Calculations on the reaction Hf* + F* + HCOOH(g) → Hf(HCOO)* + HF(g) at a top Hf atom (originally bonded to 6 F; already out on the surface, 6.3 Å from its lattice site) on fluorinated monoclinic HfO2(-111), with 18.3 F per nm² (in a rebuilt form of the surface, 1.31 nm² cell) with r2SCAN+rVV10 (remark: not checked against measurements; includes a rearrangement of the surface; the surface has many rebuilt forms, and lower ones may exist; the surface is metastable, as it has a lower form) yield a reaction energy of the ligand's uptake of -0.46 eV.
Calculations on the reaction Y* + F* + CH4(g) → Y(CH3)* + HF(g) at the added Y atom (originally bonded to 6 F) on YF3(010) slab with one more YF3 unit (A = 1.66 nm² per surface cell) with r2SCAN+rVV10 (remark: not checked against measurements) yield a reaction energy of the ligand's uptake of 2.80 eV.
Calculations on the reaction Cr(acac)2* + F* + Sn(acac)2(g) → Cr(acac)3* + SnF(acac)(g) at a top Cr atom (originally bonded to 5 F) on fivefold site of CrF3(01-12) (A = 1.27 nm² per surface cell) with RPBE//r2SCAN+rVV10 (remark: not checked against measurements; a state may be metastable; crowded by its periodic images; its electronic state is in doubt) yield a reaction energy of the ligand's uptake of 0.71 eV.
Calculations on the reaction ZrH2* + F* + H2(g) → ZrH3* + HF(g) at a top Zr atom (originally bonded to 6 F) on non-crystalline ZrF4 (A = 1.39 nm² per surface cell) with rev-vdW-DF2//r2SCAN+rVV10 (remark: not checked against measurements; one site of one small amorphous model) yield a reaction energy of the ligand's uptake of 1.81 eV.